{"compound": "orthorhombic MgGeN2", "space_group": "Pna21", "system": "Si substituting for N (site 2 of 2), 1 in 16", "method": "PBEsol", "theoretical HOMO-LUMO gap [eV]": 0.497}
{"compound": "NaFe2BiO6 (sodium iron bismuth oxide)", "space_group": "R3", "system": "neutral Fe vacancy defect (site 1 of 2), 40-atom cell", "method": "r2SCAN", "theoretical HOMO-LUMO gap [eV]": 0.000}
{"compound": "CdZn7O8", "space_group": "Pmm2", "system": "neutral Zn vacancy (site 4 of 4), 32-atom cell", "method": "CAM-B3LYP", "theoretical HOMO-LUMO gap [eV]": 2.362, "total magnetic moment per cell [μ_B]": 2, "largest atomic spin magnetic moment [μ_B]": 0.693}
{"compound": "In2AlP2As", "space_group": "P3m1", "system": "Ru at the In position (site 1 of 4), 1 in 16", "method": "HSE06", "theoretical HOMO-LUMO gap [eV]": 0.000}
{"compound": "VMo2CrO6 (vanadium molybdenum chromium oxide)", "space_group": "R3", "system": "Mn at the Cr position, 1 in 4", "method": "HSE06", "remark": "doubtful", "theoretical HOMO-LUMO gap [eV]": 0.000, "total magnetic moment per cell [μ_B]": 3, "largest atomic spin magnetic moment [μ_B]": 2.444}
{"compound": "stannite-type copper zinc germanium selenide", "system": "Au at the Ge position, 1 in 4", "method": "GAM", "remark": "doubtful: a missing or small moment may come from starting with too little spin, or none", "theoretical HOMO-LUMO gap [eV]": 0.000}
{"compound": "MnTiVSe4 (manganese titanium vanadium selenide)", "space_group": "P1", "system": "Zr at the Ti position, 1 in 4", "method": "PBEsol", "theoretical HOMO-LUMO gap [eV]": 0.000}
{"compound": "ZrSnS2Se2", "space_group": "P-3m1", "system": "Sb at the Sn position, 1 in 4", "method": "r2SCAN+D3(BJ)", "remark": "doubtful: the moment doesn't fit the electron count, so bands are partly filled on this k-mesh", "theoretical HOMO-LUMO gap [eV]": 0.000}
{"compound": "SrRhO6I", "space_group": "P312", "system": "neutral Rh interstitial, 27-atom cell", "method": "DD-RSH-CAM", "theoretical HOMO-LUMO gap [eV]": 2.356, "total magnetic moment per cell [μ_B]": 3, "largest atomic spin magnetic moment [μ_B]": 0.402}
{"compound": "orthorhombic LaGaO3", "space_group": "Pnma", "system": "Ti substituting for La, 1 in 8", "method": "RS-DDH", "theoretical HOMO-LUMO gap [eV]": 3.496, "total magnetic moment per cell [μ_B]": 1, "largest atomic spin magnetic moment [μ_B]": 0.831}
{"compound": "chalcopyrite zinc germanium arsenide", "system": "Na at the Ge position, 25% Na", "method": "HSE06", "theoretical HOMO-LUMO gap [eV]": 0.000}
{"compound": "KAuI4O12", "space_group": "P1", "system": "Sn at the I position (site 3 of 4), 8.33% Sn", "method": "CAM-B3LYP", "theoretical HOMO-LUMO gap [eV]": 3.859, "total magnetic moment per cell [μ_B]": 1, "largest atomic spin magnetic moment [μ_B]": 0.410}
{"compound": "HfZrS3Te", "space_group": "P2/m", "system": "neutral Hf vacancy defect (12-fold site), 24-atom cell", "method": "r2SCAN+D3(BJ)", "theoretical HOMO-LUMO gap [eV]": 0.000}
{"compound": "magnesium acetylide", "space_group": "P4_2/mnm", "system": "Cl at the Mg position, 1 in 16", "method": "r2SCAN0", "theoretical HOMO-LUMO gap [eV]": 2.371, "total magnetic moment per cell [μ_B]": 1, "largest atomic spin magnetic moment [μ_B]": 0.343}
{"compound": "CaSb7Te6", "space_group": "Pm", "system": "close pair", "method": "r2SCAN", "theoretical HOMO-LUMO gap [eV]": 0.000}
{"compound": "In2Sb2S3Te3", "space_group": "R3m", "system": "Zn at the In position (next to 6 S), 12.5% Zn", "method": "rVV10", "theoretical HOMO-LUMO gap [eV]": 0.000}
{"compound": "InGaB2As4", "space_group": "P1", "method": "LDA", "theoretical HOMO-LUMO gap [eV]": 0.125}
{"compound": "bismuth monobromide", "space_group": "P-1", "system": "Sn at the Bi position (site 1 of 4), 1 in 16", "method": "rVV10", "theoretical HOMO-LUMO gap [eV]": 0.000}
{"compound": "Ge5Si2", "space_group": "Imma", "system": "neutral Ge vacancy (site 1 of 3), 28-atom cell", "method": "r2SCAN", "theoretical HOMO-LUMO gap [eV]": 0.000}
{"compound": "delafossite ScCuO2", "space_group": "R-3m", "system": "As at the O position, 12.5% As", "method": "LC-ωPBE", "theoretical HOMO-LUMO gap [eV]": 5.255, "total magnetic moment per cell [μ_B]": 1, "largest atomic spin magnetic moment [μ_B]": 0.322}
{"compound": "YScTa2O8", "space_group": "C2", "system": "P substituting for O (site 4 of 4), 1 in 16", "method": "HSE06", "theoretical HOMO-LUMO gap [eV]": 1.537, "total magnetic moment per cell [μ_B]": 1, "largest atomic spin magnetic moment [μ_B]": 0.340}
{"compound": "In2Al3P2As3", "space_group": "Cm", "system": "neutral P vacancy (next to 2 Al and 2 In), 30-atom cell", "method": "r2SCAN+D3(BJ)", "theoretical HOMO-LUMO gap [eV]": 0.000}
{"compound": "Sr6CSeCl6", "space_group": "P4/mmm", "system": "neutral Cl vacancy defect (site 1 of 3), 28-atom cell", "method": "HSE06", "theoretical HOMO-LUMO gap [eV]": 0.117, "total magnetic moment per cell [μ_B]": 1, "largest atomic spin magnetic moment [μ_B]": 0.042}
{"compound": "CsGdS2 (cesium gadolinium sulfide)", "space_group": "P6_3/mmc", "system": "Bi at the S position, 1 in 16", "method": "HSE06", "theoretical HOMO-LUMO gap [eV]": 0.000, "largest atomic spin magnetic moment [μ_B]": 6.864}
{"compound": "Hg3STe2", "space_group": "Cm", "system": "neutral Te-on-Hg antisite (next to 2 S and 2 Te), 36-atom cell", "method": "LDA", "theoretical HOMO-LUMO gap [eV]": 0.000}
{"compound": "W3MoS7Te", "space_group": "P3m1", "system": "Bi at the Te position, 1 in 4", "method": "r2SCAN+D3(BJ)", "theoretical HOMO-LUMO gap [eV]": 0.000}
{"compound": "KCdBiCl6 (potassium cadmium bismuth chloride)", "space_group": "P312", "system": "neutral Cl vacancy defect, 27-atom cell", "method": "DD-r2SCANH", "theoretical HOMO-LUMO gap [eV]": 3.690, "total magnetic moment per cell [μ_B]": 1, "largest atomic spin magnetic moment [μ_B]": 0.452}
{"compound": "MgV3O4F4", "space_group": "Pm", "system": "neutral vanadium vacancy defect (next to 6 O), 24-atom cell", "method": "HSE06", "theoretical HOMO-LUMO gap [eV]": 1.348, "total magnetic moment per cell [μ_B]": 5, "largest atomic spin magnetic moment [μ_B]": 1.112}
{"compound": "Mo4SSe4Te3", "space_group": "Cm", "system": "neutral Se vacancy defect (site 2 of 4), 24-atom cell", "method": "vdW-DF2", "theoretical HOMO-LUMO gap [eV]": 0.000}
{"compound": "Bi2O2Se", "space_group": "I4/mmm", "system": "Ru substituting for Bi, 1 in 18", "method": "TM", "remark": "doubtful: the run may have ended in a false, metastable or unconverged electronic or spin state", "theoretical HOMO-LUMO gap [eV]": 0.000}
{"compound": "HgGa2Po4", "space_group": "I-4", "method": "PBEsol", "theoretical HOMO-LUMO gap [eV]": 0.000}
{"compound": "AgIn2Po3At", "space_group": "P1", "system": "S at the At position, 1 in 4", "method": "SOGGA", "theoretical HOMO-LUMO gap [eV]": 0.000}